First-principles data

At the GGA-PBEsol level, a vanadium atom occupying a tantalum lattice site in ZrTiTaN3 (P3m1, No. 156) (1 out of 4) shows an energy of substitution of -0.02 eV.